initially clean buckled-dimer Si(100)-p(2×2) with 13.5 F atoms added per nm², one impact of a neutral 15 eV Ar atom, incident along the surface normal, on a trajectory passing 0.72 Å from the F atom 1.0 Å above the top and 1.81 Å from the Si atom 0.2 Å below the top, substrate at 0 K by RPBE molecular dynamics (remark: not checked against measurements; one trajectory, not a mean) -> number of slab bonds broken and not re-formed between the remaining atoms after relaxation 3, number of bonds created between the surviving slab atoms after relaxation 2
fluorinated monoclinic HfO2(-111), with 18.3 F per nm², one impact of a neutral 25 eV Kr atom, incident along the normal, aimed at a point 0.1 Å from the highest Hf atom, on a line that passes 0.54 Å from F 1.8 Å above the top and 0.10 Å from Hf at the top, slab at 0 K by r2SCAN molecular dynamics (remark: not checked against measurements; one trajectory, not a mean) -> number of slab bonds broken and not re-formed between the remaining atoms after relaxation 6, number of bonds created between the surviving slab atoms after relaxation 5